First-principles data

Q: What does WC give for Ga1 Si3 Sr4 (Pmm2, orthorhombic) (-0.5% [001] uniaxial strain)?
A: The electronic density of states near the Fermi level (within about 0.2 eV) is 0.349 states/eV per atom.

Task: estimate the r2SCAN+SOC result for TaMoAuAl5 (Pmm2).
Answer: electronic density of states near the Fermi level (within about 0.2 eV) 0.282 states/eV per atom

Q: What does r²SCAN give for A15 V3Sn (Pm-3n)?
A: The electronic density of states near the Fermi level (within about 0.2 eV) is 1.426 states/eV per atom.

Task: estimate the HSE03 result for B4 Ba1 Nb1 (P6/mmm, hexagonal).
Answer: electronic density of states near the Fermi level (within about 0.2 eV) 0.262 states/eV per atom

Task: estimate the SCAN result for 1T-NbSe₂.
Answer: electronic density of states near the Fermi level (within about 0.2 eV) 0.588 states/eV per atom and Fermi velocity averaged over the Fermi surface 4.650 10⁵ m/s

Q: What does WC give for Al6 Nb1 Ti1 (C2/m, monoclinic)?
A: The electronic density of states near the Fermi level (within about 0.2 eV) is 0.337 states/eV per atom.

Q: What does GGA-PBEsol give for Cu1 Fe1 Si1 (P6₃/mmc, hexagonal) (remark: not the ground state)?
A: The electronic density of states near the Fermi level (within about 0.2 eV) is 0.622 states/eV per atom, the near-EF spin polarization is -31.61 %, the GH is 63.50 GPa, the Young's modulus (Voigt–Reuss–Hill average) is 171.7 GPa, the elastic constant C11 is 286.4 GPa and the elastic constant C12 is 201.0 GPa.

Q: What does SCAN give for S2 Sc1 Sr1 (R3̄m, rhombohedral) (in the CaScS₂ lattice)?
A: The electronic density of states near the Fermi level (within about 0.2 eV) is 0.388 states/eV per atom and the Fermi velocity averaged over the Fermi surface is 5.638 10⁵ m/s.

Q: What does GGA-PBEsol give for Cr1 Fe2 Rh1 (I4/mmm, tetragonal) (remark: doubtful)?
A: The electronic density of states near the Fermi level (within about 0.2 eV) is 1.254 states/eV per atom, the Fermi velocity averaged over the Fermi surface is 2.683 10⁵ m/s, the near-EF spin polarization is -3.14 %, the GH is 114.8 GPa, the Young's modulus (Voigt–Reuss–Hill average) is 264.4 GPa and the elastic constant C11 is 204.6 GPa.

Task: estimate the r2SCAN+SOC result for Hf1 Rh6 Ti1 (P4/mmm, tetragonal) (ε_biax = -2.4% in the (001) plane).
Answer: electronic density of states near the Fermi level (within about 0.2 eV) 0.866 states/eV per atom

Task: estimate the rVV10 result for Co2 Ge2 Hf1 (I4/mmm, tetragonal).
Answer: electronic density of states near the Fermi level (within about 0.2 eV) 0.680 states/eV per atom

Task: estimate the SG4 result for TaRu (P4/mmm) (+1.5% uniaxial strain along [001], other dimensions held).
Answer: electronic density of states near the Fermi level (within about 0.2 eV) 0.993 states/eV per atom, Fermi velocity averaged over the Fermi surface 4.932 10⁵ m/s, ΔE vs. the undeformed cell 3.444 meV per atom and σ (uniaxial, tension positive) 5.277 GPa

Task: estimate the r2SCAN+rVV10 result for Nb3CN2 (Immm) (+1.5% shear strain between [010] and [001]).
Answer: electronic density of states near the Fermi level (within about 0.2 eV) 0.344 states/eV per atom

Task: estimate the r²SCAN result for P2 Ta1 (P6/mmm, hexagonal).
Answer: electronic density of states near the Fermi level (within about 0.2 eV) 0.594 states/eV per atom and Fermi velocity averaged over the Fermi surface 7.482 10⁵ m/s

Q: What does DFT-LDA give for C4 N1 Ti5 (Immm, orthorhombic)?
A: The electronic density of states near the Fermi level (within about 0.2 eV) is 0.208 states/eV per atom.

Q: What does r²SCAN give for Nb3 Pd2 Ti3 (R32, rhombohedral)?
A: The electronic density of states near the Fermi level (within about 0.2 eV) is 0.724 states/eV per atom.

Q: What does r²SCAN give for Mn1 Pt7 Si2 (I4/mmm, tetragonal) (-3% [001] uniaxial strain)?
A: The electronic density of states near the Fermi level (within about 0.2 eV) is 0.389 states/eV per atom, the near-EF spin polarization is -2.76 % and the max. atomic spin moment ms is 4.085 μB.

Task: estimate the r²SCAN result for Ir8 Ni1 (I4/mmm, tetragonal) (external pressure of 5 GPa).
Answer: electronic density of states near the Fermi level (within about 0.2 eV) 1.050 states/eV per atom

Task: estimate the r²SCAN result for Al2 Ni1 (C2/m, monoclinic) (ε_biax = +0.75% in the (100) plane).
Answer: electronic density of states near the Fermi level (within about 0.2 eV) 0.369 states/eV per atom, ΔE vs. the undeformed cell 1.128 meV per atom and average in-plane stress (σxx + σyy)/2 (tensile > 0) 1.948 GPa

Task: estimate the mBEEF result for MoNi4 (I4/m) (+2% biaxial strain in the (110) plane).
Answer: electronic density of states near the Fermi level (within about 0.2 eV) 1.012 states/eV per atom

Q: What does DFT-LDA give for Cd2 Cu1 O4 Sn1 (Imm2, orthorhombic)?
A: The electronic density of states near the Fermi level (within about 0.2 eV) is 0.292 states/eV per atom.

Task: estimate the mBEEF result for Au2 Ga2 Sr1 (Fddd, orthorhombic).
Answer: electronic density of states near the Fermi level (within about 0.2 eV) 0.444 states/eV per atom

Task: estimate the LDA+U result for Au2 Gd1 Pb1 (Fm3̄m, cubic).
Answer: electronic density of states near the Fermi level (within about 0.2 eV) 0.365 states/eV per atom, Fermi velocity averaged over the Fermi surface 9.420 10⁵ m/s, near-EF spin polarization -0.35 % and max. atomic spin moment ms 6.919 μB

Task: estimate the HSE result for Ca2 Ge3 In1 Ir4 (P4̄m2, tetragonal) (uniaxial [001] strain of -3.6%, laterally clamped) (remark: doubtful).
Answer: electronic density of states near the Fermi level (within about 0.2 eV) 0.325 states/eV per atom

Task: estimate the GGA-PBEsol result for Sc2Ni4AlSi3 (P-4m2) (on the lattice of Y2Ni4AlSi3).
Answer: electronic density of states near the Fermi level (within about 0.2 eV) 0.577 states/eV per atom

Q: What does optB88-vdW give for NbWMoS6 (Cm)?
A: The electronic density of states near the Fermi level (within about 0.2 eV) is 0.325 states/eV per atom.

Q: What does GGA-PBEsol give for La1 Pt3 (Pm3̄m, cubic)?
A: The electronic density of states near the Fermi level (within about 0.2 eV) is 0.593 states/eV per atom and the Fermi velocity averaged over the Fermi surface is 4.543 10⁵ m/s.

Task: estimate the DFT-LDA result for Ca2 Cu3 Ga1 (R3̄m, rhombohedral).
Answer: electronic density of states near the Fermi level (within about 0.2 eV) 0.516 states/eV per atom

Task: estimate the WC result for Sn1 Ti3 (Pm3̄m, cubic) (under biaxial strain of +1.6% in the (001) plane, other dimensions fixed) (remark: doubtful: the average over energy may be far from the value at the Fermi level itself, and can even change the other way).
Answer: electronic density of states near the Fermi level (within about 0.2 eV) 1.528 states/eV per atom

Task: estimate the HSE result for Au4 Pd1 (Immm, orthorhombic).
Answer: electronic density of states near the Fermi level (within about 0.2 eV) 0.272 states/eV per atom

Q: What does DFT-LDA give for Si1 Te3 (P4/mmm, tetragonal) (remark: doubtful)?
A: The electronic density of states near the Fermi level (within about 0.2 eV) is 0.477 states/eV per atom and the Fermi velocity averaged over the Fermi surface is 9.552 10⁵ m/s.

Task: estimate the rev-vdW-DF2 result for Ge2 Hf3 (P4/mbm, tetragonal).
Answer: electronic density of states near the Fermi level (within about 0.2 eV) 0.718 states/eV per atom